Computed values

K2TcBr6 (space group P21/c)
functional: r2SCAN+rVV10
largest altermagnetic splitting: 0.06 eV
mean altermagnetic splitting: 0.009 eV
lead of the best altermagnetic order over the best other: 0.5 meV per magnetic atom